{"compound": "a-SiO2 functionalized with OH at 4.1 groups/nm²", "system": "C atom (in a molecule with no bond to the surface; bonded to O and 2 C; one of 2 alike) of intact adsorbed acetylacetone (enol), at a coverage of 0.69/nm²", "method": "r2SCAN ΔSCF on r2SCAN+rVV10 geometries", "remark": "not checked against measurements; one small patch, and a learned potential made the glass; the surface is metastable, as it has a lower form", "core-level C 1s binding-energy shift (relative to C bonded to O and 2 C in gaseous Hacac, 1.25, 1.43 and 1.50 Å from its heavy neighbours) [eV]": 0.08, "initial-state part of the C 1s shift (relative to C bonded to O and 2 C in gaseous Hacac, 1.25, 1.43 and 1.50 Å from its heavy neighbours) [eV]": 0.89, "final-state (screening) part of the C 1s shift (relative to C bonded to O and 2 C in gaseous Hacac, 1.25, 1.43 and 1.50 Å from its heavy neighbours) [eV]": -0.81}
{"compound": "Ru(0001), with a quarter layer of O in hcp hollows (2×2)", "system": "C atom (in C10H9Ru; bonded to H, 2 C and Ru; one of 8 alike) of the adsorbed product of the step RuCp2 → C10H9Ru* + H* (RuCp2 dissociates at a C-H bond of a ring), coverage 0.99 per nm²", "method": "RPBE ΔSCF on r2SCAN+rVV10 geometries", "remark": "not checked against measurements; the product may have lower forms; the hole is probably overscreened in this small cell; a charge-transfer final state, so the main line may lie higher", "core-level C 1s binding-energy shift (relative to C bonded to H, 2 C and Ru in gaseous RuCp2, after adding the adsorbate-free surface's work function) [eV]": -0.21}
{"compound": "clean monoclinic HfO2(-111) surface", "system": "C atom (bonded to 2 H, C and Ga, and to Hf of the surface) of intact adsorbed GaEt3, at a coverage of 0.76/nm²", "method": "r2SCAN ΔSCF on r2SCAN+rVV10 geometries", "remark": "not checked against measurements", "core-level C 1s binding-energy shift (relative to C bonded to 2 H, C and Ga in gaseous GaEt3) [eV]": -0.75, "initial-state part of the C 1s shift (relative to C bonded to 2 H, C and Ga in gaseous GaEt3) [eV]": 0.53, "final-state (screening) part of the C 1s shift (relative to C bonded to 2 H, C and Ga in gaseous GaEt3) [eV]": -1.28}